Simulation summary

DFT (r2SCAN) run on V4Cr3Fe2 (space group P-3m1) finished: product of resistivity and electron mean free path along the least favourable axis = 69.9 ×10⁻¹⁶ Ω m²
r2SCAN+rVV10 run on Y5SiTe5 (space group C2/m) finished: elastic modulus c46 = 0.6 GPa
r2SCAN+U+rVV10 run on CsPb2MnCl8 (space group P-1) finished: E_hull = 40 meV per atom, ρ = 4.28 g/cm3, heat of formation with spin-orbit effects included = -1.448 eV per atom
DFT (r2SCAN) run on C14 Laves phase KAu2 (space group P63/mmc) finished: shear modulus = 25.0 GPa, elastic modulus (E) = 66.1 GPa, Poisson coefficient = 0.32, ρ = 10.5 g/cm3, bulk modulus = 61.8 GPa, universal anisotropy factor AU = 0.16
hybrid DFT (HSE06) run on NaCmNb4O12 (space group I4/mmm) finished: calculated Eg^SOC = 2.70 eV
DFT (r2SCAN) run on LaPd4Pt2 (space group I4/mmm) finished: bulk modulus = 163 GPa
r2SCAN + spin-orbit coupling run on Mn5Sn (space group Cmmm) finished: MAE density = 0.19 MJ/m³, magnetocrystalline energy = 0.023 meV per magnetic atom
r2SCAN+rVV10 run on Tl4OBr2 (space group P21/m) finished: E_hull = 13 meV per atom, cohesive energy = 3.00 eV per atom, ρ = 7.97 g/cm3, heat of formation with spin-orbit effects included = -0.747 eV per atom
DFT (r2SCAN) run on SrMg30ZnO32 (space group P4/mmm) finished: calculated band gap = 4.61 eV
DFT (r2SCAN) run on V6CrCo (space group Cmmm) finished: elastic modulus c11 = 352 GPa, elastic modulus c12 = 124 GPa, elastic modulus c13 = 123 GPa, elastic modulus c22 = 254 GPa, elastic modulus c23 = 208 GPa, elastic modulus c33 = 279 GPa
DFT (r2SCAN) run on NdIr2B2 (space group Fddd), iridium-193 Mössbauer spectra finished: δIS (Ir, rel. to Ir metal) = 0.97 mm/s
r2SCAN + spin-orbit coupling run on NaSr2LaS4 (space group P2/m) finished: valence-band spin-orbit splitting ΔSO = 0.080 eV, VB spin splitting = 0.00 meV, spin-splitting parameter α of the valence band = 0.00 eV Å, conduction-electron spin splitting = 0.00 meV, spin-splitting strength α in the conduction band = 0.00 eV Å
DFT (r2SCAN) run on TmCu2Si2 (space group I4/mmm) finished: volume-normalised absorption cross-section of a small spherical particle in water over 400–700 nm = 15 μm²/μm³, volume-normalised absorption cross-section of a small spherical particle in water over 700–1350 nm = 6.3 μm²/μm³
DFT (r2SCAN) run on W5Si3 (space group I4/mcm) finished: bulk modulus = 288 GPa
DFT (r2SCAN) run on LiCu2Sn (space group P63/mmc) finished: free-carrier plasma energy without interband screening = 6.15 eV, unscreened plasma energy (minimum over polarisation directions) = 6.00 eV, lowest plasmon energy = 13.86 eV, percentage of solar radiation absorbed by an opaque slab = 44 %, light transmittance τv of a 10 nm layer = 42 %, hyperbolic bandwidth = 0.00 eV
DFT (r2SCAN) run on BaBiO3 (space group R-3) finished: N_5d(EF) of Ba in states/(eV·Ba atom) = 0.010, N_6s(EF) of Bi in states/(eV·Bi atom) = 0.060, N_6p(EF) of Bi in states/(eV·Bi atom) = 0.002, N_2p(EF) of O in states/(eV·O atom) = 0.053
DFT (r2SCAN) run on Rh4InGa3 (space group I4/mmm) finished: volume-normalised absorption cross-section of a small spherical particle in water over 400–700 nm = 16 μm²/μm³, volume-normalised absorption cross-section of a small spherical particle in water over 700–1350 nm = 6.6 μm²/μm³
DFT (r2SCAN) run on SrCu3Ru4O12 (space group Im-3) finished: free-carrier plasma energy without interband screening = 2.28 eV, percentage of solar radiation absorbed by an opaque slab = 65 %, light transmittance τv of a 10 nm layer = 56 %, mean imaginary dielectric constant ε₂ due to interband transitions at wavelengths of 800 to 2500 nm = 9.7
r2SCAN+U run on Rb3V2Cl2F5 (space group I4/mmm) finished: valence-band separation Ev1 − Ev2 within the VBM spin channel = 0.00 eV
r2SCAN shifted to the HSE06 gap run on La5O4(TeO3)2Cl3 (space group C2/m) finished: 589 nm refractive index for polarization 21° off the c-axis = 1.92, n (E ∥ b, λ = 589 nm) = 1.97, refractive index at 589 nm in a direction 19° from the a axis = 2.02
DFT (r2SCAN) run on PdPt9Zn2 (space group P4/mmm) finished: product of resistivity and electron mean free path along the least favourable axis = 11.2 ×10⁻¹⁶ Ω m²
DFT (r2SCAN) run on YRhGa4Al (space group P4/mmm) finished: per-atom electron population of the occupied Ga(4p) states = 2.0, normalized first moment of the occupied Ga 4p projected density of states about EF = -3.62 eV, per-atom electron population of the occupied Al(3p) states = 2.0, normalized first moment of the occupied Al 3p projected density of states about EF = -3.38 eV
DFT (r2SCAN) run on Sr2AmNbO6 (space group P21/c) finished: electron eff. mass (22° off the (100) normal) = 3.3 m_0, me* (2° from [10−1]) = 3.8 m_0, effective electron mass in the b direction = 4.7 m_0
r2SCAN+rVV10 run on BaCaN (space group R3m) finished: magnitude of the Ca quadrupole coupling constant = 1.23 MHz, highest ν_NQR(Ca) = 0.264 MHz, Vzz at the N nucleus = 0.87 ×10²¹ V/m², asymmetry parameter of the electric field gradient at N = 0.00, magnitude of the N quadrupole coupling constant = 0.429 MHz, highest ν_NQR(N) = 0.322 MHz